optB88-vdW run on ordered W0.25Mo0.75Te2 in Imm2, orthorhombic, biaxial ε∥ = -1.2%, (001) plane finished: directional harmonic mean hole mass ⟨1/mh*⟩⁻¹ = 1.352 mₑ
GFN1-xTB (tight binding) run on ordered WS0.25Se1.75 in P3m1, trigonal, [11-20] axis strained by -3%, remaining dimensions unchanged finished: directional harmonic mean hole mass ⟨1/mh*⟩⁻¹ = 0.985 mₑ, energy relative to the unstrained structure = 10.57 meV atom⁻¹, longitudinal stress in uniaxial tension (+) or compression (−) = -6.396 GPa